Simulation summary

Q: What does PET-MAD-S 1.6+D3(BJ) (machine-learned potential) give for FrCsTiCl₆ (F-43m)?
A: The VRH shear modulus G is 9.43 GPa, the modulus of elasticity (Hill average) is 24.33 GPa, the maximum phonon frequency at Γ (simulation cell) is 323.6 cm⁻¹, the mixing enthalpy with respect to Fm-3m Fr₂TiCl₆ and Fm-3m Cs₂TiCl₆ is -6.550 meV/atom, the Poisson's ratio (Voigt–Reuss–Hill average) is 0.290 and the polycrystalline longitudinal sound velocity is 2.866 km s⁻¹.

Q: What does PET-OMat-S (machine-learned potential) give for CaLa₂InN (P4/mmm)?
A: The VRH shear modulus G is 41.14 GPa, the modulus of elasticity (Hill average) is 100.1 GPa, the C11 is 118.7 GPa, the C12 is 30.93 GPa, the C13 is 34.31 GPa and the C33 is 95.28 GPa.

Task: estimate the PET-OMAD-S (machine-learned potential) result for Na2Ag2Al (Immm).
Answer: VRH shear modulus G 13.55 GPa, modulus of elasticity (Hill average) 35.76 GPa, Poisson's ratio (Voigt–Reuss–Hill average) 0.320, polycrystalline longitudinal sound velocity 3.465 km s⁻¹, polycrystalline transverse sound velocity 1.784 km s⁻¹ and Debye temperature from elastic wave velocities 210.6 K

Q: What does AM05 give for CsLiTeO₄ (F-43m)?
A: The VRH shear modulus G is 10.52 GPa, the modulus of elasticity (Hill average) is 28.19 GPa, the C11 is 35.38 GPa, the C12 is 26.41 GPa and the C44 is 18.38 GPa.

Task: estimate the PET-OMAD-S (machine-learned potential) result for Sc₂RuIr (P4/mmm).
Answer: VRH shear modulus G 68.11 GPa, modulus of elasticity (Hill average) 177.8 GPa, C11 256.9 GPa, C12 103.6 GPa, C13 94.91 GPa and C33 271.8 GPa

Q: What does PET-OMat-S (machine-learned potential) give for Ba2InSi3 (Cm)?
A: The VRH shear modulus G is 18.50 GPa, the modulus of elasticity (Hill average) is 46.49 GPa, the Poisson's ratio (Voigt–Reuss–Hill average) is 0.256, the polycrystalline longitudinal sound velocity is 3.530 km s⁻¹, the polycrystalline transverse sound velocity is 2.021 km s⁻¹ and the Debye temperature from elastic wave velocities is 217.7 K.

Q: What does r2SCAN+D3(BJ) give for MgO₄ (P2/m) (remark: doubtful: the cell is unstable against strain in DFT)?
A: The VRH shear modulus G is 19.31 GPa, the modulus of elasticity (Hill average) is 49.97 GPa, the Poisson's ratio (Voigt–Reuss–Hill average) is 0.294, the polycrystalline longitudinal sound velocity is 5.124 km s⁻¹, the polycrystalline transverse sound velocity is 2.770 km s⁻¹ and the Debye temperature from elastic wave velocities is 406.0 K.

Task: estimate the SevenNet-l3i5 (machine-learned potential) result for CrMo₂Pd₆Zn₃ (Cmmm) (remark: not the ground state; doubtful: it relaxed to a cell whose proportions differ from the given one's by over 8%).
Answer: VRH shear modulus G 45.01 GPa, modulus of elasticity (Hill average) 123.1 GPa, Poisson's ratio (Voigt–Reuss–Hill average) 0.368, polycrystalline longitudinal sound velocity 4.640 km s⁻¹, polycrystalline transverse sound velocity 2.120 km s⁻¹ and Debye temperature from elastic wave velocities 289.1 K

Q: What does PET-OMat-S (machine-learned potential) give for ScTi₃ (Cmcm)?
A: The VRH shear modulus G is 54.84 GPa, the modulus of elasticity (Hill average) is 135.3 GPa, the Poisson's ratio (Voigt–Reuss–Hill average) is 0.234, the polycrystalline longitudinal sound velocity is 6.164 km s⁻¹, the polycrystalline transverse sound velocity is 3.634 km s⁻¹ and the Debye temperature from elastic wave velocities is 450.5 K.

Q: What does MACE-MPA-0 (machine-learned potential) give for RuIr₂Ag (P3m1)?
A: The VRH shear modulus G is 95.99 GPa, the modulus of elasticity (Hill average) is 253.7 GPa, the C11 is 455.8 GPa, the C12 is 192.7 GPa, the C13 is 132.5 GPa and the C33 is 341.2 GPa.

Task: estimate the PET-OMat-S (machine-learned potential) result for TiNiCuIn (F-43m).
Answer: VRH shear modulus G 43.21 GPa, modulus of elasticity (Hill average) 116.8 GPa, C11 159.5 GPa, C12 117.6 GPa, C44 69.86 GPa and Poisson's ratio (Voigt–Reuss–Hill average) 0.352

Q: What does PET-OMat-S (machine-learned potential) give for Pd5Cd (P4/mmm)?
A: The VRH shear modulus G is 40.41 GPa, the modulus of elasticity (Hill average) is 110.7 GPa, the C11 is 184.7 GPa, the C12 is 101.1 GPa, the C13 is 135.8 GPa and the C33 is 168.1 GPa.